Simulation summary

We ran DFT (r2SCAN) on TaGeSb (P4/nmm, No. 129) and found that its formation energy per atom is -0.21 eV/atom.
We ran DFT (r2SCAN) on MgZr2Pd2Zn2 (C2/m, No. 12) and found that its ρλ product along the least favorable axis is 19.5 ×10⁻¹⁶ Ω m².
We ran DFT (r2SCAN) on LaPdAgAl2 (P4/nmm, No. 129) and found that its formation energy per atom is -0.62 eV/atom.
We ran r2SCAN+rVV10 on CsAg2Br3 (Cmcm, No. 63) and found that its formation energy per atom is -0.96 eV/atom.
When Cs2Ge4O9 (cesium tetragermanate) (P63/m, No. 176) is calculated with r2SCAN shifted to the HSE06 gap, the absorption threshold for vertical transitions at α = 1 μm⁻¹ is 5.32 eV, the calculated onset–gap separation (E_onset − E_gap) is 0.66 eV, the absorption threshold for vertical transitions at α = 10 μm⁻¹ is 5.97 eV, the direct-transition absorption coefficient α(589 nm) is 0.00 per μm and the ideal solar cell efficiency η (thickness L = 0.5 μm, direct absorption) is 0.0 %.
We ran r2SCAN+rVV10 on K2Li2CeSe4 (C2/m, No. 12) and found that its pressure derivative of the band gap is 50.7 meV/GPa, its calculated ∂E_g/∂(ln V) is -1.58 eV, its calculated rate of change of the minimum vertical gap with the natural logarithm of volume is -1.57 eV and its bulk modulus (K) is 31.1 GPa.
We ran r2SCAN+rVV10 on Cs2AgMnSe4 (Fddd, No. 70) and found that its V_zz at the Mn nucleus is 0.59 ×10²¹ V/m², its asymmetry parameter of the electric field gradient at Mn is 0.23, its size of the Mn NMR quadrupolar coupling C_Q is 4.73 MHz, its highest-frequency Mn NQR line is 1.40 MHz, its V_zz at the Se nucleus is -17.8 ×10²¹ V/m² and its asymmetry parameter of the electric field gradient at Se is 0.84.
When BiOF (bismuth oxyfluoride) (Pnma, No. 62) is calculated with DFT (r2SCAN), the K_0 is 53 GPa.